optB88-vdW//rev-vdW-DF2 gives the bond-breaking step HCOOH* → HCOO* + H* on chlorine-precovered molybdenum (321), 7.2 Cl nm⁻² (cell cross-section 1.11 nm^2) (remark: the same calculation in rev-vdW-DF2 missed its lab check on clean surfaces' barriers; the layer rearranges into a higher form than its reference, and a lower one may exist) an E$_a$ from the adsorbed reactant of 0.31 eV.

r2SCAN predicts that C1 (CaF2-type) CoSi$_2$ with Mo substituted on Co sites at the Σ11 (113)[1$\bar{1}$0] symmetric tilt grain boundary (0.94 nm² per solute atom) (remark: not checked against measurements; the fracture surfaces are metastable; the host has moments that may be an artifact) has a free-surface segregation energy from its most stable form, off the lattice sites beside an empty Co site, in bulk CoSi2 (negative if bound) (solute at its most stable site on either fracture surface) of -2.12 eV.

RPBE predicts that migration of Hf atoms through the bulk copper lattice (remark: the same calculation in r2SCAN missed its lab check) has an activation energy for diffusion (including any defect formation energy) of 1.45 eV.

PBEsol ΔSCF on r2SCAN+rVV10 geometries gives a surface O atom (bonded to H and 2 La; accepting an H bond from O, donating an H bond to Cl; level with the adsorbate-free surface's top heavy atom) beside reacted SiHCl3 (split into Cl2HSi (on O) and Cl (on La)) on (0001)-oriented hexagonal La$_2$O$_3$ with a hydroxylated surface carrying 10.0 OH sites per nm² (areal coverage of 0.83 per square nanometer) (remark: its lab check passed, but had no case like this; one of several forms of this termination; the surface is metastable, as it has a lower form; the substrate's O line converged slowly; other products may be lower; a little less sure, as it converged slowly) a ΔBE(O 1s) vs. the substrate peak of 2.25 eV.

optB88-vdW//rev-vdW-DF2 gives dissociation of adsorbed CH$_3$CC into CH$_2$CC* and H* on Al-terminated Ni$_2$Al$_3$(10$\bar{1}$1) (remark: the same calculation in rev-vdW-DF2 missed its lab check) an E$_a$ from the adsorbed reactant of 1.12 eV.

r2SCAN gives a pair made of a silicon antisite on the nitrogen site and an aluminum-for-silicon substitution in beta-silicon nitride (3-coordinate N site, mean N–Si bond length 1.73 Å, spin-only moments 1 μB (charge +3) and 0 μB (charge +2), charge +2 in a higher-lying local minimum) (remark: one charge is never the lowest (negative U); such values missed their lab check) a reorganisation energy λ for q = +3, starting at the q = +2 equilibrium geometry of 1.05 eV, a Huang–Rhys factor on the q = +3 potential energy surface, starting from the q = +2 structure of 18, an effective phonon frequency ħΩ for charge state +3 in the +3/+2 configuration coordinate diagram of 51 meV, a reorganisation energy λ for q = +2, starting at the q = +3 equilibrium geometry of 1.18 eV, a Huang–Rhys factor on the q = +2 potential energy surface, starting from the q = +3 structure of 23 and an effective phonon frequency ħΩ for charge state +2 in the +3/+2 configuration coordinate diagram of 45 meV.

r2SCAN+rVV10 predicts that a chlorine-for-antimony substitution in Al$_4$Sb$_3$As (P$\bar{4}$3m) (atomically ordered alloy) has a net atomic charge of Cl from Bader analysis, defect charge state +2 of -0.92 e and a net atomic charge of Cl from Bader analysis, defect charge state 0 of -0.96 e.

r2SCAN+rVV10 predicts that a carbon interstitial in Ge$_4$SeS$_3$ (P$\bar{1}$) (atomically ordered alloy) has a net atomic charge of C from Bader analysis, defect charge state +2 of -0.94 e, a net atomic charge of C from Bader analysis, defect charge state +1 of -1.00 e, a net atomic charge of C from Bader analysis, defect charge state 0 of -1.08 e, a net atomic charge of C from Bader analysis, defect charge state -1 of -1.09 e and a net atomic charge of C from Bader analysis, defect charge state -2 of -1.15 e.

PBEsol predicts that an unsupported 2.38-nm-thick nanosheet with (0001) faces, made of Co (cobalt) (P6$_3$/mmc) (12 atomic layers thick, [11$\bar{2}$0] transport direction, T = 300 K) (remark: not checked against measurements) has a ballistic-limit G/W (chemical potential shift Δμ = -0.2 eV) of 33.6 G₀/nm, a ballistic-limit G/W (chemical potential shift Δμ = -0.1 eV) of 34.2 G₀/nm, a ballistic-limit G/W (chemical potential shift Δμ = +0.1 eV) of 36.7 G₀/nm and a ballistic-limit G/W (chemical potential shift Δμ = +0.2 eV) of 38.1 G₀/nm.

HSE06 ΔSCF predicts that a Si atom (bonded to 3 O at 1.60 to 1.66 Å and 1 C at 1.91 Å; 4.6 Å from the defect's centre; 0.8 Å into the amorphous SiO2 from the interface) at interstitial H (charge +1; at the interface) in a stack of 4H-SiC(11$\bar{2}$0) surface covered with nitrided SiO$_2$ (remark: atoms' shifts narrowly missed their lab check; one small model of the interface; the frozen core made Si's shifts 12% too large in test molecules) has a Si 2p core-level shift relative to the same atom in the defect-free structure of 0.47 eV.

r2SCAN on HSE06 geometries gives a pair made of an oxygen vacancy and a niobium-for-zirconium substitution in m-zirconia (charge -2, spin 1/2, on the O site with 4 Zr at a mean 2.21 Å, about C1 symmetry, nucleus: Zr with 6 O at 2.02 to 2.35 Å, 3.13 Å from the atom with the most spin) (remark: hardly checked against measurements for such a metal; the isotropic part lacks core polarization; in a test radical the isotropic part was over 25% off the all-electron value) a ⁹¹Zr anisotropic hyperfine coupling constant b (A∥ = a + 2b) of -0.95 MHz.

r2SCAN+rVV10 predicts that a C atom (in a molecule with no bond to the surface; bonded to 2 H, N and C; one of 4 alike) of intact adsorbed Zr(NEtMe)4 on low-cristobalite SiO$_2$ (101) facet carrying trimethylsilyloxy groups at 2.4/nm² and OH at 2.4/nm² (areal coverage of 0.61 per square nanometer) (remark: one of several forms of this termination) has a shortest C-H bond distance of 1.10 Å, a longest C–H bond of 1.11 Å, a C-N bond distance of 1.44 Å, an internuclear distance of the carbon-carbon bond of 1.52 Å and a height above the topmost non-hydrogen atom of the adsorbate-free surface of 4.7 Å.

HSE06 gives a cadmium-for-germanium substitution in argutite (germanium dioxide) (spin magnetic moments of 2 and 1 μB in charge states 0 and -1, respectively) an offset ΔQ of the potential energy curve minima for charge states 0 and -1 of 0.90 amu^½ Å and a maximum displacement of any atom between the q = 0 and q = -1 geometries of 0.07 Å.

r2SCAN predicts that a Zn atom (bonded to 5 O; 3.90 Å from the defect) at an O vacancy (charge 0; the missing O was bonded to 2 In and 2 Zn; nearest metals In at 1.6 Å, In at 1.9 Å, Zn at 2.3 Å, Zn at 2.7 Å and Zn at 2.9 Å) in non-crystalline In–Ga–Zn oxide with [In]:[Ga]:[Zn] = 5:1:6 (remark: not checked against measurements; a learned potential made the glass; with the core hole its sign may differ) has an initial-state ΔBE(Zn 1s) vs. the Zn mean in the defect-free film of -0.60 eV and a Zn 1s binding energy shift in the initial-state approximation, relative to the same atom without the defect of 0.09 eV.

HSE06 gives a gallium-for-zinc substitution in Zn$_4$SeS$_3$ (P$\bar{4}$3m) (atomically ordered alloy) (remark: this charge state isn't settled) a shortest Ga–S separation, defect charge +1 of 2.31 Å, a Ga displacement from the ideal lattice site, charge state +1 of 0.02 Å, a shortest Ga–S separation, defect charge -1 of 2.51 Å and a Ga displacement from the ideal lattice site, charge state -1 of 1.16 Å.

ωB97M-V//ωB97X-D3(BJ) gives the gas-phase dissociation Ti(GeH3)(NMe2)3⁻ → Ti(GeH3)(NMe2)2 + NMe2⁻ (remark: not checked against measurements) a fragmentation energy at 0 K of 4.00 eV.

r2SCAN-D4/SMD//B3LYP-D4 predicts that the Ge–Ge bond-breaking reaction of NH$_4$⁺/HF$_2$⁻ with Ge(GeH$_3$)$_2$(OH)-GeH$_3$, a cluster model for germanium, in water (associative mechanism, not the lowest pathway located, 3 additional explicit waters, preformed etchant complex at 1 mol/L) (remark: this method missed its lab check; rough, as a constrained structure stands in for a saddle; ωB97M-V's barriers for Ge and SiGe are far above those from measured etch rates) has a ΔG‡(25 °C, largest rise from reactants or any earlier minimum) of 135.2 kJ/mol.

TASK on r2SCAN+rVV10 geometries predicts that the CoSi$_2$(001)/Pca2_1-Hf$_{0.5}$Zr$_{0.5}$O$_2$(001)/CoSi$_2$(001) junction in short circuit with Si termination of both electrodes (8 cation planes thick, ordered alloy, fluorite-type CoSi2 strained to fit the film, abrupt single-domain model, polarization counted from cubic fluorite, with 1 O added for each outermost cation at its top interface, polarized toward the top interface) (remark: the same calculation in HSE06 missed its lab check; the electrode is strained by up to 5.1%; an electrode reconstructed) has an electron barrier height for polarization directed away from the interface of 1.78 eV, an electron SBH at the interface on the head side of the polarization vector of 1.47 eV, an E$_F$ − E$_V$ at the interface that the polarisation points away from of 3.54 eV and a hole barrier Φ$_h$ at the interface with positive bound polarization charge of 3.85 eV.

HSE06 gives a pair made of a phosphorus antisite on the indium site and a carbon-for-phosphorus substitution in zinc-blende indium phosphide (charge 0, spin 1/2, about Cs symmetry, nucleus: P with 1 P at 2.37 Å and 3 In at 2.60 to 2.67 Å, 3.8 Å from the atom with the most spin, mean of 2 alike) (remark: the isotropic part lacks core polarization) a ³¹P A-tensor principal component of least magnitude of 160 MHz, a ³¹P principal hyperfine coupling constant (intermediate in magnitude) of 160 MHz and a ³¹P principal hyperfine coupling constant (largest in magnitude) of 223 MHz.

r2SCAN+rVV10 predicts that the reaction O-H* + SiH(NMe2)3 → O-SiH(NMe2)2* + HNMe2 (first ligand exchange) on chlorinated α-Al$_2$O$_3$(0001) with 5.1 terminal Cl/nm² and 5.1 bridging OH/nm² (periodic surface cell, 1.37 nm²) (remark: this method missed its lab check on barriers) has an activation barrier from an intermediate of 2.93 eV, an apparent barrier referenced to separated reactants of 0.91 eV and a barrier for the back reaction out of an intermediate of 2.39 eV.

r2SCAN gives Ge on Hf's site in HfSiO4 (I41/amd) (net spin 0 μB at charge 0 and 1 μB at charge -1) (remark: one charge is never the lowest (negative U)) an offset ΔQ of the potential energy curve minima for charge states 0 and -1 of 2.86 amu^½ Å and a maximum displacement of any atom between the q = 0 and q = -1 geometries of 0.21 Å.

RPBE//rev-vdW-DF2 predicts that the reaction SiH2I2* → SiH2I* + I* on Si-terminated tetragonal MoSi2(112) precovered with 19.4 Mo per nm² (1.24 nm² cell) (remark: the path may rise further; only an estimate, as no saddle converged; a reactant or product has no intact minimum; further bonds break past the saddle) has a transition-state energy relative to the gas-phase reactant of -0.54 eV.

LAK on r2SCAN geometries gives an O atom (bonded to 1 In and 3 Zn; 3.14 Å from the defect) at an O vacancy (charge 0; the missing O was bonded to 1 In, 2 Ga and 1 Zn; nearest metals In at 1.6 Å, Ga at 2.0 Å, Zn at 2.1 Å, Ga at 2.2 Å and Zn at 3.6 Å) in amorphous In-Ga-Zn oxide (In:Ga:Zn = 1:3:2) (remark: such values missed their lab check; a learned potential made the glass) a ¹⁷O quadrupolar coupling constant C_Q of -1.48 MHz.

ωB97M-V/SMD//B3LYP-D4 predicts that the first transition state in the aqueous oxidation of the Si-Si bond of SiF-Si at a corner of a ten-atom cage cut from silicon and capped with H, as on a (111) face (a cluster model of silicon) by H2O2 with HF (3 further explicit waters, etchant at 1 mol/L, its parts already together, multistep oxidation; at this point: Si-O forms and H transfer) has a Wiberg index of the scissile Si–Si bond to the leaving group of 0.94, a q$_{IAO}$(central Si) of 0.72 e, a leaving-silicon IAO charge of 0.18 e and a WBI(Si–O, forming) of 0.29.

G0W0@ωB97X-D3(BJ)//ωB97X-D3(BJ) gives gaseous Hguan (name: N,N'-diisopropyl-N'',N''-dimethylguanidine) an ionization energy of occupied level 1, counted from the highest, degenerate levels grouped of 8.2 eV, an ionization energy of occupied level 2, counted from the highest, degenerate levels grouped of 8.8 eV, an ionization energy of occupied level 3, counted from the highest, degenerate levels grouped of 9.1 eV, an ionization energy of occupied level 4, counted from the highest, degenerate levels grouped of 11.3 eV, an ionization energy of occupied level 5, counted from the highest, degenerate levels grouped of 12.2 eV and an ionization energy of occupied level 6, counted from the highest, degenerate levels grouped of 12.5 eV.

r2SCAN+rVV10 predicts that the reaction S-S + NH3 → S-NH2 + H-S of one molecule with one S-S bond in amorphous GeS2 (at one 2.02 Å bond picked as typical, with the attacked S bonded to 1 S and 1 Ge, and the leaving S to 1 S and 1 Ge at an angle of 105° to the bond) (remark: a learned potential made the glass; the highest of 2 saddles) has a zero-point vibrational energy (ZPVE) correction to the saddle-point energy relative to the free molecule and the gas-free glass of -0.06 eV.

B3LYP-D4/C-PCM predicts that the first transition state in the aqueous oxidation of the Ga-P bond of GaCl2(H2O)-PH2 (a cluster model of GaP) by H2O2 (3 further explicit waters, etchant at 1 mol/L, multistep oxidation; at this point: H transfer) has a Ga–P distance to the leaving group of 2.356 Å and an imag. freq. (abs. value) of 1032 cm-1.

r2SCAN predicts that oxygen vacancy near the GeO$_2$/Ge(001) interface (5.1 Å into the amorphous GeO2 from interface 2, total charge 0, reaction: Ge-Ge + HF → Ge-F + H-Ge) (remark: one path at one site in one model; may include a change elsewhere in the stack; not checked against measurements) has an E$_a$ (forward) of 1.22 eV, a reverse energy barrier of 2.05 eV and a reaction energy of -0.83 eV.

B3LYP-D4/C-PCM predicts that the fourth intermediate in the aqueous cleavage of the Si-N bond of Si(NH2)3-N(CH3)SiH3 (a cluster model of SiCN) by water (3 further explicit waters, in pure water, associative path; at this point: adduct) has a Si–N distance to the leaving group of 1.994 Å.

r2SCAN+rVV10 predicts that an MFM capacitor at V = 0 (film: Pca21 Hf$_{0.5}$Zr$_{0.5}$O$_2$ (001), both electrodes: TiN (111) with Ti termination) (8 cation planes thick, ordered alloy, rock-salt TiN strained to fit the film, abrupt single-domain model, polarization counted from cubic fluorite, polarized from bottom to top, with one O moved from the film's outermost layer into the electrode at the top interface, one per 79 Å², neutral cell, planes counted from the interface that the polarization points away from) (remark: not checked against measurements; an electrode reconstructed; the defect may be spread over several sites; the film became distorted at an interface) has a plane-resolved DOS at E = E$_F$ in cation plane no. 1 of 0.23 per eV per cation, a plane-resolved DOS at E = E$_F$ in cation plane no. 2 of 0.013 per eV per cation, a plane-resolved DOS at E = E$_F$ in cation plane no. 3 of 0.0017 per eV per cation, a plane-resolved DOS at E = E$_F$ in cation plane no. 4 of 0.00024 per eV per cation, a plane-resolved DOS at E = E$_F$ in cation plane no. 5 of 0.00075 per eV per cation and a plane-resolved DOS at E = E$_F$ in cation plane no. 6 of 0.013 per eV per cation.

HSE06 predicts that Hf$_{\mathrm{i}}$ diffusion in fluorite calcium fluoride (path: the lowest for long-range travel, charge +2) (remark: a rival form or path lies close; not checked against measurements) has a pressure derivative of the migration barrier, dE_m/dP of 13.8 Å³.

r2SCAN + Landauer transport predicts that the asymmetrical tilt grain boundary Σ3 (77$\bar{5}$)/($\bar{1}$ $\bar{1}$ 11), rotation axis [1$\bar{1}$0], in fcc Ag (remark: this method missed its lab check; may depend on the cell's size) has a specific resistance (resistance × area) of 0.114 fΩ m², a 1 − T̄ for electrons incident from the (77$\bar{5}$) grain (T̄ = mean transmission probability) of 9.23 %, a 1 − T̄ for electrons incident from the ($\bar{1}$ $\bar{1}$ 11) grain (T̄ = mean transmission probability) of 8.68 % and a Landauer conductance per unit area of 0.7867 ×10¹⁵ S/m².